Simulation summary

| Formula | System | Theory | Remark | Result |
|---|---|---|---|---|
| α-cristobalite SiO₂(101) with 4.9 × 10¹⁴ NH₂ cm⁻² | etch step (*O)2SiF2 + H2O(g) → (*O)SiF2(OH) + *OH (H2O breaking the Si-O back bond; once the site has reacted with 1 HF), 1.63 nm² cell | r2SCAN+rVV10 | the surface is metastable, as it has a lower form | ZPE correction to Ea (adsorbed state → TS) -0.07 eV; ΔE_ZPE of the transition state vs. separated reactants 0.01 eV; ZPE(adsorbed reactant state) − ZPE(separated reactants) 0.08 eV; zero-point energy correction to the reaction energy relative to the separated reactants 0.11 eV |
| N on O's site near the interface of amorphous Al2O3 on amorphous InGa3Zn2O8 | 0.2 Å into the amorphous InGa3Zn2O8 from interface 1, at a site bonded to 1 Al + 1 Ga + 1 Zn | DFT-HSE06 | one site in one model; this method missed its lab check | isotropic 14N hyperfine splitting constant of the atom bearing the most spin density, in the +4 charge state 18.6 MHz |